Calculated properties

bare wurtzite ZnO(10-10), ligand transfer O* + NbCl5 → O-NbCl4* + Cl*, which hands Cl to a top Zn atom (originally bonded to 3 O), 1.34 nm² cell by r2SCAN+rVV10 -> QTAIM charge of the reacting Zn atom in the transition state 1.26 e, QTAIM charge of the reacting O atom in the transition state -1.11 e, QTAIM charge of the reacting Nb atom in the transition state 2.56 e, QTAIM charge of the reacting Cl atom in the transition state -0.64 e